Simulation summary

When the initial uptake of tetrakis(dimethylamido)hafnium after the inhibitor iodoethane (100 Pa; a full layer wherever it stays) on bare W(110) versus amorphous Si3N4 with 4.3 NH2 and 4.3 NH per nm² (precursor at 10 Pa) is calculated with transition-state theory on rev-vdW-DF2//r2SCAN+rVV10 (no better than guessing on published processes) (remark: this method missed its lab check on sticking probabilities; first steps on ideal surfaces, not a film's selectivity; one patch of a glass that a learned potential made; the limits are for a further step that takes 1 s or no time; the slab has a lower form; this approach missed its lab check on selectivity; uptake on W(110) may be too high), the lower limit of log10 r_uptake(W(110)) − log10 r_uptake(Si3N4) at 150 °C is -13.1, the lower limit of log10 r_uptake(W(110)) − log10 r_uptake(Si3N4) at 250 °C is -10.7, the lower limit of log10 r_uptake(W(110)) − log10 r_uptake(Si3N4) at 350 °C is -9.0, the maximum log10 ratio of uptake rates, W(110) over Si3N4, at 150 °C (upper bound) is -11.1, the maximum log10 ratio of uptake rates, W(110) over Si3N4, at 250 °C (upper bound) is -9.0 and the maximum log10 ratio of uptake rates, W(110) over Si3N4, at 350 °C (upper bound) is -7.6. When a 0°-aligned MoS2 bilayer undergoing interlayer slip from AbA-BcB to AbA-CaC stacking (with -1% biaxial strain applied, stacking notation starts at the bottom, capitals mark anions) is calculated with optB86b-vdW (remark: not checked against measurements), the lattice constant (fixed at the monolayer value under this strain) is 3.129 Å, the electrostatic potential step change (top − bottom, in vacuum) is 109.7 mV, the magnitude of ΔP_2D/2 on switching (out-of-plane dipole per unit area) is 0.486 pC/m, the monolayer C11^2D is 149.3 N/m and the monolayer C12^2D is 34.4 N/m. We ran rev-vdW-DF2 on Co(CO)3(NO) adsorbed on the Si-terminated CoSi2(111) surface pre-covered by 2.7 O nm⁻² (simulation cell of 1.12 nm² in the surface plane) (remark: this method missed its lab check on clean surfaces; the surface itself rearranges) and found that its chemisorption or physisorption energy (negative if bound) is -0.51 eV and its shift in adsorption energy vs. the clean surface (positive if weaker) is -0.12 eV. When the reaction [C5H7O2]* + Hf(NMe2)4 → NMe2* + [C5H7O2]Hf(NMe2)3* (Hf(NMe2)4 = tetrakis(dimethylamido)hafnium) at a full inhibitor layer of acetylacetone (enol) (bound by Hacac → C5H7O2* + ½ H2; 2.7 per nm²), less one molecule per cell, on clean Cu(111) (supercell area 1.48 nm², p_gas = 10 Pa) is calculated with transition-state theory on rev-vdW-DF2//r2SCAN+rVV10 (remark: not checked against measurements; from a constrained structure, not a true saddle; with estimated vibrations), the lg(r_f / s⁻¹) per site, reverse reaction excluded, T = 250 °C is 3.3. We ran optB88-vdW//rev-vdW-DF2 on Al(CH3)2 adsorbed on Al-terminated γ-TiAl(110) (remark: the same calculation in rev-vdW-DF2 missed its lab check; some starts fell apart, so it may be short-lived) and found that its formation energy relative to Al(s), CH4(g) and H2(g) is 0.42 eV. We ran transition-state theory on rev-vdW-DF2//r2SCAN+rVV10 on the reaction benzotriazole → C6H4N3* + H* (by N-H scission) on amorphous Al2O3 with 7.2 OH per nm² (1.11 nm² cell, gas at 10 Pa) (remark: this method missed its lab check on sticking probabilities; a higher saddle may lie on the way; includes a surface proton's move; one patch of a glass that a learned potential made; other bonds change too; the product can fall back, so it assumes a further step that takes 1 s; the slab has a lower form; with estimated vibrations) and found that its log10 of the net turnover frequency in s⁻¹ at 150 °C, neglecting competing reactions is -7.5, its log10 of the net turnover frequency in s⁻¹ at 250 °C, neglecting competing reactions is -7.7, its log10 of the net turnover frequency in s⁻¹ at 350 °C, neglecting competing reactions is -8.9 and its log10 of the net turnover frequency in s⁻¹ at 450 °C, neglecting competing reactions is -9.7. We ran DFT-LDA on polar orthorhombic (Pca21) Hf0.5Zr0.5O2 with uncompensated vacancies on 1.56% of the O sites (stress-free, one quasi-random Hf16Zr16O63 cell, uniform polarization reversal through the tetragonal structure) (remark: not checked against measurements) and found that its activation barrier for ferroelectric switching is 56.5 meV per formula unit, its energy difference between the reversed and initial states at fixed dopant positions is -0.3 meV per formula unit and its P_s along c (ΔP/2) is 57.7 μC/cm². We ran DD-r2SCAN on a Pt interstitial defect in beta-silicon nitride (spin magnetic moments of 1 and 0 μB in charge states -1 and -2, respectively) (remark: one charge is never the lowest (negative U); such barriers missed their lab check, and real ones can be far lower) and found that its classical barrier for electron capture at charge state -1 (configuration-coordinate diagram) is 0.45 eV and its Marcus barrier for electron capture in charge state -1 is 0.47 eV. We ran HSE06 on r2SCAN geometries on an O atom (bonded to 1 In, 1 Ga and 2 Zn; 2.67 Å from the defect) at interstitial H (charge -1; as H on metal; nearest metals Ga at 1.6 Å, In at 2.7 Å, Ga at 2.7 Å, Ga at 2.9 Å and Zn at 2.9 Å) in low-density amorphous structure of InGaZnO4 at 5.24 grams per cubic centimetre (remark: such values missed their lab check; a learned potential made the glass; usually not the lowest form at this charge) and found that its ¹⁷O quadrupolar coupling constant C_Q is -1.42 MHz. When the reaction O-AlMe(OiPr)* + O3 → O-Al(OiPr)(OOOMe)* (oxidant's insertion; following O-H* + AlMe2(OiPr) → O-AlMe(OiPr)* + CH4; the grafted Al is bonded to one O and one OH of the surface) on SiO2(101) surface (α-cristobalite) bearing 4.9 OH/nm² as single silanols (1.63 nm² slab cell) is calculated with r2SCAN+rVV10, the R(Al-O) in the transition-state geometry, new bond is 2.24 Å, the R(C-O) in the transition-state geometry, new bond is 3.39 Å, the d(Al–C) at the TS (bond cleaved) is 1.96 Å and the lower bound on the imaginary frequency of the transition state is 36 cm^-1. When a N interstitial defect in cubic indium(III) oxide (charge 0, C1 symmetry, local vibrational mode: the 3rd highest of 3, in a phonon gap) is calculated with r2SCAN meta-GGA (remark: its lab check passed, but had no case like this), the harmonic vibrational wavenumber is 281 cm^-1 and the ν̃_harm (¹⁴N → ¹⁵N at the defect's N) is 277 cm^-1. When the gas-phase ion-pair formation e⁻ + MgEt2 → MgEt⁺ + C2H5⁻ + e⁻ is calculated with r2SCAN-D4//ωB97X-D3(BJ) (remark: not checked against measurements), the thermochemical onset at 0 K is 9.00 eV. When a vacancy of Si in HfSiO4 (I41/amd) (net spin 3 μB at charge +1 and 2 μB at charge 0) is calculated with DD-r2SCAN (remark: the same atoms are lower as another defect; the spin is unsure; a real capture probably passes through an excited state; from an extrapolated curve; such barriers missed their lab check, and real ones can be far lower), the ΔE_b for hole capture, q = 0 (classical, from potential energy curves along the configuration coordinate) is 0.12 eV. When the aqueous cleavage of the Si-O bond of Si(OH)2(O⁻)-OSiH3 (a cluster model of SiO2 in an alkali) by acid hydrolysis with H3O⁺ (3 extra explicit H2O, [etchant] = 1 M, associative alternative to the lowest pathway found) is calculated with DLPNO-CCSD(T)/CBS//B3LYP-D4 plus ωB97M-V/SMD solvation (remark: this method missed its lab check), the maximum Gibbs energy rise from the reactants or any minimum to a later transition state at 25 °C is 86.5 kJ mol⁻¹. We ran transition-state theory on r2SCAN+rVV10 (no better than guessing on published processes) on the initial uptake of tricarbonyl(2,3-dimethylbutadiene)ruthenium after the inhibitor butylphosphonic acid (100 Pa; a layer with a one-molecule gap in each cell wherever it stays) on clean Ru(0001) vs. amorphous SiO2 with 4.1 OH/nm² (precursor gas at 10 Pa) (remark: this method missed its lab check on sticking probabilities; first steps on ideal surfaces, not a film's selectivity; one patch of a glass that a learned potential made; the slab has a lower form; this approach missed its lab check on selectivity; uptake on Ru(0001) is rough; uptake on SiO2 may be too high) and found that its log10 of the relative uptake rate on Ru(0001) versus SiO2 at 150 °C is -18.8 and its log10 of the relative uptake rate on Ru(0001) versus SiO2 at 250 °C is -15.5. When gaseous W(CO)4(PH3)⁺ (doublet, cation of: tetracarbonyl(phosphine)tungsten) is calculated with ωB97X-D3(BJ), the highest CO ligand spin population (Hirshfeld) is 0.15 and the phosphine ligand Hirshfeld spin population is 0.04. When the gas-phase reaction BiMe2F → BiMe2 + F is calculated with a collision-limit estimate on CCSD(T)//PBE0-D3(BJ) (remark: not checked against measurements), the maximum possible log10 k∞ at 200 °C, k∞ in s⁻¹ is -29.0, the maximum possible log10 k∞ at 300 °C, k∞ in s⁻¹ is -21.1 and the maximum possible log10 k∞ at 400 °C, k∞ in s⁻¹ is -15.5. When B20 AlPd (r2SCAN-relaxed structure) is calculated with PBEsol + Boltzmann transport with a constant mean free path (remark: not checked against measurements), the relative resistivity change in a transverse magnetic field (orbital effect, averaged over three axes, B times mean free path of 100 T nm) is 1.7 %, the relative resistivity change in a transverse magnetic field (orbital effect, averaged over three axes, B times mean free path of 1000 T nm) is 64 %, the longitudinal orbital MR (three-axis average, field × mean free path = 100 T nm) is 0.61 % and the longitudinal orbital MR (three-axis average, field × mean free path = 1000 T nm) is 15 %. We ran ωB97M-V//ωB97X-D3(BJ) on gaseous SbH2(SiH3) (name: dihydrido(silyl)antimony) (remark: not checked against measurements; the ion is at best metastable) and found that its adiabatic EA is -0.13 eV and its vertical detachment energy (VDE) of the anion is 0.90 eV. We ran LAK on r2SCAN geometries on a Zn atom (bonded to 4 O at 1.94 to 2.10 Å) in amorphous mixed oxide of indium, gallium and zinc in the atomic proportions 3:1:2 (defect-free, melt-quenched sample 7) (remark: such values missed their lab check; a learned potential made the glass) and found that its ⁶⁷Zn quadrupolar coupling constant C_Q is 17.3 MHz. When TS1 for aqueous HF-assisted Si–O hydrolysis of the SiO2 model cluster Si(OH)F2-OSiH3 (3 further explicit waters, etchant at 1 mol/L, associative path; at this point: Si-O forms) is calculated with ωB97M-V/SMD//B3LYP-D4, the Wiberg bond index of the Si–O bond to the leaving group is 0.73, the IAO atomic charge at the Si centre is 2.00 e, the net atomic charge of the leaving O from IAO population analysis is -1.02 e and the forming-bond Si–O Wiberg index is 0.21. We ran r2SCAN+rVV10 on the reaction [C2H5O]* + HfCp2Me2 → Me* + [C2H5O]Hf(C5H5)2Me (HfCp2Me2 = bis(cyclopentadienyl)dimethylhafnium) at a full inhibitor layer of ethanol (bound by EtOH → C2H5O* + ½ H2; 6.7 per nm²), less one molecule per cell, on clean W(110) (lateral cell area: 1.48 nm²) (remark: not checked against measurements; a higher saddle may lie on the way; an inhibitor lifts off the surface, over an unknown barrier; includes a rearrangement of the surface; the reference layer relaxed to a lower form; the top may be a constrained point on the way into the layer) and found that its transition-state energy relative to the separated reactants is 1.79 eV. We ran B2GP-PLYP-D3(BJ)//ωB97X-D3(BJ) on gaseous Ni(dmamp)2 (name: bis(1-dimethylamino-2-methyl-2-propoxo)nickel) (remark: not checked against measurements; spin-contaminated) and found that its vertical ionization energy is 6.65 eV. We ran r2SCAN+rVV10 on rescaled rev-vdW-DF2 geometries on Ge in place of one Ta atom 0.6 Å below the N-terminated ε-TaN(10-11) surface (Ge relaxes off the site) (remark: the same calculation in rev-vdW-DF2 missed its lab check on pure metals; reference state: metastable, as a structure with a displaced host atom lies lower) and found that its E_seg (vs. equivalent site 3.7 Å deep, negative when this site is preferred) is -4.28 eV.